DFT results

With rev-vdW-DF2, we obtain for CH3CHOH on Mo(110) a O-H bond length within the adsorbate of 0.98 Å. With rev-vdW-DF2, we obtain for Mo(NH2)(OH)/β-Mo2N(001) (mixed Mo/N termination) (remark: the program warned about an electronic state) a O-H bond length within the adsorbate of 0.98 Å. Calculations on CH3CHOH on W(110) with rev-vdW-DF2 yield a O-H bond length within the adsorbate of 0.98 Å. Calculations on adsorbed W(OH)Cl4 on Si-terminated tetragonal WSi2(112) with rev-vdW-DF2 (remark: the surface itself rearranges; some starts fell apart, so it may be short-lived) yield a O-H bond length within the adsorbate of 0.98 Å.